According to r2SCAN+D3(BJ), neutral Mg(Pd) in MgPd₂Au₅ (space group Pbam, no. 55) (32-atom cell, μ_i = μ_i(pure element)) has a formation energy of -0.7 eV.
At the MACE-MPA-0 (machine-learned potential) level, neutral v(Hf) (site 2 of 2) in Hf₄VC₅ (space group R3̄m, no. 166) (30-atom cell, μ_i = μ_i(pure element)) shows a formation energy of 7.2 eV.
According to PBEsol, neutral V(C) in TiCrAlC (space group P6̄m2, no. 187) (32-atom cell, μ_i = μ_i(pure element)) (remark: doubtful: the cells may be in different spin or electronic states, so their differences needn't come from the stated change) has a formation energy of 2.5 eV.
According to PET-OMat-S (machine-learned potential), neutral N(C) in KNiAu₃C₆N₆ (space group P312, no. 149) (34-atom cell, μ_i = μ_i(pure element)) has a formation energy of 0.1 eV.
According to PBEsol, neutral Yᵢ in Y₈GaAl₂ (space group P1̄, no. 2) (33-atom cell, μ_i = μ_i(pure element)) has a formation energy of 1.6 eV.
According to optB88-vdW, neutral V(Si) (site 2 of 9) in WCo₄NiSi₉ (space group R3m, no. 160) (45-atom cell, μ_i = μ_i(pure element)) (remark: doubtful: it includes the strain energy of another functional's geometry) has a formation energy of 1.7 eV.
According to HSE06, neutral V(N) in ZrMo₂N₃ (space group P6₃/mcm, no. 193) (36-atom cell, μ_i = μ_i(pure element)) (remark: doubtful: it includes the strain energy of another functional's geometry) has a formation energy of 2.6 eV.
According to r²SCAN, a neutral Zn-on-Mg antisite in MgZn4 (space group C2/m) (30-atom cell, Zn-rich) has a formation energy of 0.3 eV.
At the PET-OMat-S (machine-learned potential) level, neutral In(Al) (site 2 of 2) in ordered In₀.₆₂₅Al₀.₃₇₅N (space group Pm, no. 6) (32-atom cell, μ_i = μ_i(pure element)) shows a formation energy of 3.2 eV.
According to PBEsol, neutral V(Se) (site 2 of 3) in Sn₂Ge₃S₂Se₃ (space group Cm, no. 8) (30-atom cell, μ_i = μ_i(pure element)) has a formation energy of 2.3 eV.
According to r²SCAN, a neutral Ru vacancy in RuAg2Zn5 (space group Fmmm) (32-atom cell, from the pure elements) has a formation energy of 0.8 eV.
At the r2SCAN+rVV10 level, a neutral O interstitial in Ba3ScTa2O9 (space group P-3m1) (30-atom cell, from the pure elements) shows a formation energy of -1.4 eV.
At the r2SCAN+D3(BJ) level, a neutral S-on-Sn antisite (site 1 of 4) in Sn4S7Te (space group Pm) (24-atom cell, from the pure elements) shows a formation energy of 2.7 eV.
According to r2SCAN-L, neutral V(Ru) (next to 9 Al, 4 Ni and 1 Ru) in Ru₃NiAl₆ (space group Amm2, no. 38) (30-atom cell, μ_i = μ_i(pure element)) (remark: doubtful: it includes the strain energy of another functional's geometry) has a formation energy of 1.5 eV.
At the r²SCAN level, neutral Pd(Ga) in Y₂PdGa (space group Fm3̄m, no. 225) (32-atom cell, μ_i = μ_i(pure element)) shows a formation energy of -0.6 eV.
At the vdW-DF-cx level, a neutral O interstitial in Ti10CuSb5 (space group C2) (32-atom cell, from the pure elements) (remark: doubtful: it includes the strain energy of another functional's geometry) shows a formation energy of -4.7 eV.